Computed values

| crystal | space group | theory | constant-volume specific heat capacity at 298 K [kJ/(kg K)] |
|---|---|---|---|
| K3SbO3 | P213, No. 198 | r²SCAN | 0.534 |
| MgHgS2 | P3m1, No. 156 | r²SCAN | 0.315 |
| Ba2La2ZnW2O12 | R-3, No. 148 | r²SCAN | 0.323 |
| cubic Mg3B7O13Br | - | r²SCAN | 0.733 |
| PbFCl-type TbOCl | - | r²SCAN | 0.306 |
| Ca2BiTaO6 | Cmc21 | r²SCAN | 0.354 |
| CoBr2·2H2O | C2/m, No. 12 | r2SCAN+U+rVV10 | 0.587 |
| Cs2TiCl6 | Fm-3m | r2SCAN+rVV10 | 0.402 |
| NaAl(CO3)(OH)2 | Imma, No. 74 | r²SCAN | 0.956 |
| K3AcBi2S6 | C2/m, No. 12 | r2SCAN+rVV10 | 0.299 |
| PbFCl-type NdSF | - | r²SCAN | 0.348 |
| alpha-NaFeO2 | R-3m | r2SCAN+U | 0.724 |
| alpha-CdIn2Se4 | - | r2SCAN+rVV10 | 0.254 |
| KNaSe | Pnma | r2SCAN+rVV10 | 0.512 |
| NiWO4 | C2/m, No. 12 | r2SCAN+U | 0.361 |
| pyrite-type MgSe2 | - | r²SCAN | 0.385 |
| Li8CeO6 | R-3, No. 148 | r²SCAN | 0.959 |
| EuSbO4 | P21/c, No. 14 | r²SCAN | 0.339 |
| MnGa2MoO6 | C2/c, No. 15 | r2SCAN+U | 0.490 |
| TeO2 | P-1 | r2SCAN+rVV10 | 0.370 |
| YAgCr2O8 | I-4 | r²SCAN | 0.518 |
| PdS2O7 | P21/c, No. 14 | r²SCAN | 0.568 |
| ZnH2Se2O8 | P21/c, No. 14 | r²SCAN | 0.597 |
| Y2MnSnO6 | R3, No. 146 | r2SCAN+U | 0.446 |
| LiAuI4 | P21/c, No. 14 | r2SCAN+rVV10 | 0.204 |
| BaCa4Cu2N4 | P4/ncc, No. 130 | r²SCAN | 0.487 |
| BaAgTeF | P4/nmm, No. 129 | r2SCAN+rVV10 | 0.246 |
| Ba2NCl | R-3m | r2SCAN+rVV10 | 0.294 |
| Sc4N2Se3 | C2/m | r²SCAN | 0.432 |
| Na2BaCoV2O8 | P-3, No. 147 | r2SCAN+U | 0.576 |
| GeSiO4 | I-4, No. 82 | r²SCAN | 0.581 |
| SrZnO2 | R-3m | r²SCAN | 0.450 |